DFT results

Within LAK + Boltzmann transport with a constant mean free path, Heusler Cu2HfAl (r2SCAN structure) (remark: not checked against measurements) is found to have a transverse orbital magnetoresistance Δρ/ρ at Bλ = 100 T nm (averaged over three axes) of 0.19 %, a transverse orbital magnetoresistance Δρ/ρ at Bλ = 1000 T nm (averaged over three axes) of 10 %, a longitudinal orbital magnetoresistance Δρ/ρ at Bℓ = 100 T nm, averaged over three axes of 0.27 % and a longitudinal orbital magnetoresistance Δρ/ρ at Bℓ = 1000 T nm, averaged over three axes of 14 %. Within r2SCAN with spin–orbit coupling + Boltzmann transport with a constant mean free path, tetragonal Ni2 Sc2 Sn1 [P4/mbm, tetragonal] (r2SCAN structure) (remark: not checked against measurements) is found to have a transverse orbital magnetoresistance Δρ/ρ at Bλ = 100 T nm (averaged over three axes) of 1.8 %, a transverse orbital magnetoresistance Δρ/ρ at Bλ = 1000 T nm (averaged over three axes) of 35 %, a longitudinal orbital magnetoresistance Δρ/ρ at Bℓ = 100 T nm, averaged over three axes of 0.31 % and a longitudinal orbital magnetoresistance Δρ/ρ at Bℓ = 1000 T nm, averaged over three axes of 5.4 %. Within LAK + Boltzmann transport with a constant mean free path, orthorhombic B4 Os1 Y1 [Pbam, orthorhombic] (r2SCAN structure, axes c < a < b) (remark: not checked against measurements) is found to have a transverse orbital magnetoresistance Δρ/ρ at Bλ = 100 T nm (averaged over three axes) of 1.8 %, a transverse orbital magnetoresistance Δρ/ρ at Bλ = 1000 T nm (averaged over three axes) of 50 %, a longitudinal orbital magnetoresistance Δρ/ρ at Bℓ = 100 T nm, averaged over three axes of 0.64 % and a longitudinal orbital magnetoresistance Δρ/ρ at Bℓ = 1000 T nm, averaged over three axes of 12 %. BaNb7O9 [P4/mmm] (r2SCAN structure) was studied in r2SCAN with spin–orbit coupling + Boltzmann transport with a constant mean free path (remark: not checked against measurements), where its transverse orbital magnetoresistance Δρ/ρ at Bλ = 100 T nm (averaged over three axes) equals 1.8 %, its transverse orbital magnetoresistance Δρ/ρ at Bλ = 1000 T nm (averaged over three axes) equals 68 %, its longitudinal orbital magnetoresistance Δρ/ρ at Bℓ = 100 T nm, averaged over three axes equals 0.72 % and its longitudinal orbital magnetoresistance Δρ/ρ at Bℓ = 1000 T nm, averaged over three axes equals 12 %. Within PBEsol + Boltzmann transport with a constant mean free path, Zr2PbC [P63/mmc] (r2SCAN structure) (remark: not checked against measurements) is found to have a transverse orbital magnetoresistance Δρ/ρ at Bλ = 100 T nm (averaged over three axes) of 1.3 %, a transverse orbital magnetoresistance Δρ/ρ at Bλ = 1000 T nm (averaged over three axes) of 36 %, a longitudinal orbital magnetoresistance Δρ/ρ at Bℓ = 100 T nm, averaged over three axes of 0.71 % and a longitudinal orbital magnetoresistance Δρ/ρ at Bℓ = 1000 T nm, averaged over three axes of 11 %. hexagonal Ba1 Ga1 Ge1 [P6_3/mmc, hexagonal] (r2SCAN structure) was studied in LAK + Boltzmann transport with a constant mean free path (remark: not checked against measurements), where its transverse orbital magnetoresistance Δρ/ρ at Bλ = 100 T nm (averaged over three axes) equals 0.78 %, its transverse orbital magnetoresistance Δρ/ρ at Bλ = 1000 T nm (averaged over three axes) equals 32 %, its longitudinal orbital magnetoresistance Δρ/ρ at Bℓ = 100 T nm, averaged over three axes equals 0.15 % and its longitudinal orbital magnetoresistance Δρ/ρ at Bℓ = 1000 T nm, averaged over three axes equals 6.4 %. Within PBEsol + Boltzmann transport with a constant mean free path, Cu3Au-type Zr3In (r2SCAN structure) (remark: not checked against measurements) is found to have a transverse orbital magnetoresistance Δρ/ρ at Bλ = 100 T nm (averaged over three axes) of 1.6 %, a transverse orbital magnetoresistance Δρ/ρ at Bλ = 1000 T nm (averaged over three axes) of 31 %, a longitudinal orbital magnetoresistance Δρ/ρ at Bℓ = 100 T nm, averaged over three axes of 0.85 % and a longitudinal orbital magnetoresistance Δρ/ρ at Bℓ = 1000 T nm, averaged over three axes of 11 %. hexagonal Cu3 Sn1 [P6_3/mmc, hexagonal] (r2SCAN structure) was studied in r2SCAN with spin–orbit coupling + Boltzmann transport with a constant mean free path (remark: not checked against measurements), where its transverse orbital magnetoresistance Δρ/ρ at Bλ = 100 T nm (averaged over three axes) equals 2.8 %, its transverse orbital magnetoresistance Δρ/ρ at Bλ = 1000 T nm (averaged over three axes) equals 55 %, its longitudinal orbital magnetoresistance Δρ/ρ at Bℓ = 100 T nm, averaged over three axes equals 1.3 % and its longitudinal orbital magnetoresistance Δρ/ρ at Bℓ = 1000 T nm, averaged over three axes equals 26 %.